Computed values

Within DFT-PBE, Ti2CaPAs in P3m1, No. 156 (at 4 GPa) is found to have a volume of 19.7 Å³ per atom.